{"formula": "zircon-type hafnium(IV) silicate", "case": "Cu atom occupying a Hf lattice site, charge +1, spin 2, about C1 symmetry, nucleus: O with 1 Si at 1.62 Å, 1 Cu at 2.06 Å and 1 Hf at 2.17 Å, 2.06 Å from the atom with the most spin", "xc": "PBEsol on HSE06 geometries", "remark": "a lower, rearranged state exists", "Fermi contact hyperfine coupling a_iso of ¹⁷O [MHz]": -11.3, "anisotropic ¹⁷O hyperfine coupling constant b (A∥ = a + 2b) [MHz]": -7.75, "quadrupolar coupling constant χ of oxygen-17 [MHz]": 4.82, "Voronoi atomic spin population ρ [electrons]": 0.186}
{"formula": "alpha-Al2O3", "sg": "R-3c", "case": "Cr on Al's site, charge -1, spin 2, about C1 symmetry, nucleus: O with 3 Al at 1.80 to 1.91 Å and 1 Cr at 2.02 Å, 2.02 Å from the atom with the most spin", "xc": "PBEsol on HSE06 geometries", "Fermi contact hyperfine coupling a_iso of ¹⁷O [MHz]": -3.75, "anisotropic ¹⁷O hyperfine coupling constant b (A∥ = a + 2b) [MHz]": -0.36, "quadrupolar coupling constant χ of oxygen-17 [MHz]": 1.98, "Voronoi atomic spin population ρ [electrons]": 0.072}
{"formula": "monoclinic HfO2", "sg": "P21/c", "case": "Sc on Hf's site next to interstitial Li, charge +1, spin 1/2, about C1 symmetry, nucleus: O with 3 Hf at 2.03 to 2.18 Å, 2.79 Å from the atom with the most spin", "xc": "HSE06", "Fermi contact hyperfine coupling a_iso of ¹⁷O [MHz]": -6.66, "anisotropic ¹⁷O hyperfine coupling constant b (A∥ = a + 2b) [MHz]": -6.34, "Voronoi atomic spin population ρ [electrons]": 0.035, "spin-up minus spin-down s occupation in the atom's PAW sphere [electrons]": 0.001, "p contribution to the site's PAW-sphere spin magnetisation [electrons]": 0.032}
{"formula": "β-Ga2O3", "sg": "C2/m", "case": "Ta on Ga's site, charge +1, spin 1/2, on the Ga site with 6 O at a mean 2.00 Å, about Cs symmetry, nucleus: O with 4 Ga at 1.87 to 2.09 Å, 3.66 Å from the atom with the most spin, mean of 2 alike", "xc": "DD-PBE0 on HSE06 geometries", "remark": "sensitive to the k-mesh", "Fermi contact hyperfine coupling a_iso of ¹⁷O [MHz]": -5.20, "anisotropic ¹⁷O hyperfine coupling constant b (A∥ = a + 2b) [MHz]": -0.64, "quadrupolar coupling constant χ of oxygen-17 [MHz]": -2.40, "Voronoi atomic spin population ρ [electrons]": 0.004}
{"formula": "tetragonal SrTiO3", "sg": "I4/mcm", "case": "Hg on Ti's site, charge -1, spin 1/2, about C1 symmetry, nucleus: O with 1 Ti at 1.78 Å, 1 Hg at 2.24 Å and 3 Sr at 2.47 to 2.99 Å, 2.24 Å from the atom with the most spin", "xc": "HSE06", "remark": "this charge is never the stable one; some of the distortion may be the host's own", "Fermi contact hyperfine coupling a_iso of ¹⁷O [MHz]": 9.98, "anisotropic ¹⁷O hyperfine coupling constant b (A∥ = a + 2b) [MHz]": 0.51, "quadrupolar coupling constant χ of oxygen-17 [MHz]": -1.44, "EFG asymmetry (V_xx − V_yy)/V_zz": 0.42, "Voronoi atomic spin population ρ [electrons]": -0.008, "spin-up minus spin-down s occupation in the atom's PAW sphere [electrons]": -0.001}
{"formula": "monoclinic zirconium(IV) oxide", "sg": "P2_1/c, monoclinic", "case": "Ru atom occupying a Zr lattice site, charge -1, spin 1/2, about C1 symmetry, nucleus: O with 1 Ru at 2.00 Å and 2 Zr at 2.05 to 2.08 Å, 2.0 Å from the atom with the most spin", "xc": "HSE06", "Fermi contact hyperfine coupling a_iso of ¹⁷O [MHz]": 0.34, "anisotropic ¹⁷O hyperfine coupling constant b (A∥ = a + 2b) [MHz]": -4.87, "quadrupolar coupling constant χ of oxygen-17 [MHz]": -3.58, "EFG asymmetry (V_xx − V_yy)/V_zz": 0.61, "Voronoi atomic spin population ρ [electrons]": 0.019, "p contribution to the site's PAW-sphere spin magnetisation [electrons]": 0.008}
{"formula": "wurtzite ZnO", "sg": "P63mc", "case": "Ag on Zn's site next to N on O's site, charge +2, spin 1, about Cs symmetry, nucleus: O with 3 Zn at 1.92 to 1.94 Å and 1 Ag at 2.25 Å, 3.24 Å from the atom with the most spin, mean of 2 alike", "xc": "r2SCAN on HSE06 geometries", "remark": "in a test radical the isotropic part was over 25% off the all-electron value", "Fermi contact hyperfine coupling a_iso of ¹⁷O [MHz]": -8.94, "anisotropic ¹⁷O hyperfine coupling constant b (A∥ = a + 2b) [MHz]": -3.53}
{"formula": "hafnium zirconate", "sg": "Pc, monoclinic", "case": "Mn atom occupying a Hf lattice site, polar orthorhombic phase, Hf and Zr in alternate (001) planes, charge -1, spin 2, about C1 symmetry, nucleus: O with 1 Mn at 1.97 Å, 1 Hf at 2.07 Å and 1 Zr at 2.20 Å, 1.97 Å from the atom with the most spin", "xc": "r2SCAN on HSE06 geometries", "remark": "in a test radical the isotropic part was over 25% off the all-electron value", "Fermi contact hyperfine coupling a_iso of ¹⁷O [MHz]": -1.10, "anisotropic ¹⁷O hyperfine coupling constant b (A∥ = a + 2b) [MHz]": 1.94}
{"formula": "bixbyite In2O3", "sg": "Ia-3", "case": "Os on In's site, charge +1, spin 1, on the In site with 6 O at a mean 2.18 Å, about Ci symmetry, nucleus: O with 1 Os at 2.05 Å and 3 In at 2.19 to 2.26 Å, 2.05 Å from the atom with the most spin, mean of 2 alike", "xc": "HSE06", "Fermi contact hyperfine coupling a_iso of ¹⁷O [MHz]": 0.34, "anisotropic ¹⁷O hyperfine coupling constant b (A∥ = a + 2b) [MHz]": -2.56, "quadrupolar coupling constant χ of oxygen-17 [MHz]": -3.25, "EFG asymmetry (V_xx − V_yy)/V_zz": 0.26, "Voronoi atomic spin population ρ [electrons]": 0.034, "p contribution to the site's PAW-sphere spin magnetisation [electrons]": 0.010}
{"formula": "alpha-quartz SiO2", "sg": "P3221", "case": "S on O's site next to Zr on Si's site, charge -1, spin 1/2, about C1 symmetry, nucleus: O with 2 Si at 1.62 Å, 3.3 Å from the atom with the most spin", "xc": "HSE06", "Fermi contact hyperfine coupling a_iso of ¹⁷O [MHz]": -10.3, "anisotropic ¹⁷O hyperfine coupling constant b (A∥ = a + 2b) [MHz]": -0.63, "quadrupolar coupling constant χ of oxygen-17 [MHz]": -5.31, "EFG asymmetry (V_xx − V_yy)/V_zz": 0.27, "Voronoi atomic spin population ρ [electrons]": 0.014, "spin-up minus spin-down s occupation in the atom's PAW sphere [electrons]": 0.001}
{"formula": "indium gallium zinc oxide", "sg": "P2/m, monoclinic", "case": "oxygen divacancy, Ga and Zn ordered in rows, charge +1, spin 1/2, on the O site with 3 In and 1 Zn at a mean 2.12 Å and the O site with 3 In and 1 Zn at a mean 2.12 Å, about C2h symmetry, nucleus: O with 2 Ga at 1.90 to 1.91 Å and 1 Zn at 1.95 Å, 3.21 Å from the atom with the most spin, mean of 2 alike", "xc": "PBEsol on HSE06 geometries", "remark": "this charge is never the stable one", "Fermi contact hyperfine coupling a_iso of ¹⁷O [MHz]": -27.8, "anisotropic ¹⁷O hyperfine coupling constant b (A∥ = a + 2b) [MHz]": -1.95, "quadrupolar coupling constant χ of oxygen-17 [MHz]": 5.40, "Voronoi atomic spin population ρ [electrons]": 0.021}
{"formula": "ZrSiO4", "sg": "I41/amd", "case": "La on Zr's site, charge 0, spin 1/2, about C1 symmetry, nucleus: O with 1 Si at 1.64 Å and 2 Zr at 2.14 to 2.28 Å, 2.72 Å from the atom with the most spin", "xc": "HSE06", "remark": "the defect's images may have set the spin's place", "Fermi contact hyperfine coupling a_iso of ¹⁷O [MHz]": -5.08, "anisotropic ¹⁷O hyperfine coupling constant b (A∥ = a + 2b) [MHz]": -2.18, "quadrupolar coupling constant χ of oxygen-17 [MHz]": 3.20, "EFG asymmetry (V_xx − V_yy)/V_zz": 0.82, "Voronoi atomic spin population ρ [electrons]": 0.011, "spin-up minus spin-down s occupation in the atom's PAW sphere [electrons]": 0.001}
{"formula": "periclase (magnesium monoxide)", "case": "complex formed by an Al atom occupying a Mg lattice site and a Sc atom occupying a Mg lattice site, charge +1, spin 1/2, about C2v symmetry, nucleus: O with 6 Mg at 2.08 to 2.13 Å, 3.62 Å from the atom with the most spin, mean of 4 alike", "xc": "HSE06", "Fermi contact hyperfine coupling a_iso of ¹⁷O [MHz]": -7.23, "anisotropic ¹⁷O hyperfine coupling constant b (A∥ = a + 2b) [MHz]": -0.41, "quadrupolar coupling constant χ of oxygen-17 [MHz]": -0.30, "EFG asymmetry (V_xx − V_yy)/V_zz": 0.59, "Voronoi atomic spin population ρ [electrons]": 0.004, "spin-up minus spin-down s occupation in the atom's PAW sphere [electrons]": 0.001}
{"formula": "cubic Y2O3", "sg": "Ia-3", "case": "Si on Y's site next to a vacancy of Y, charge -1, spin 1/2, on the Y site with 6 O at a mean 2.28 Å and the Y site with 6 O at a mean 2.28 Å, about C1 symmetry, nucleus: O with 2 Y at 2.19 to 2.21 Å, with the most spin", "xc": "r2SCAN on HSE06 geometries", "remark": "this charge is never the stable one; in a test radical the isotropic part was over 25% off the all-electron value", "Fermi contact hyperfine coupling a_iso of ¹⁷O [MHz]": -88.7, "anisotropic ¹⁷O hyperfine coupling constant b (A∥ = a + 2b) [MHz]": -124}
{"formula": "rutile TiO2", "sg": "P42/mnm", "case": "Ir on Ti's site, charge +3, spin 1, about D2h symmetry, nucleus: O with 1 Ir at 1.88 Å and 2 Ti at 2.09 Å, 1.88 Å from the atom with the most spin, mean of 4 alike", "xc": "DD-PBE0 on HSE06 geometries", "remark": "the ground state is unsure", "Fermi contact hyperfine coupling a_iso of ¹⁷O [MHz]": -6.85, "anisotropic ¹⁷O hyperfine coupling constant b (A∥ = a + 2b) [MHz]": 10.3, "quadrupolar coupling constant χ of oxygen-17 [MHz]": -3.30, "Voronoi atomic spin population ρ [electrons]": 0.243}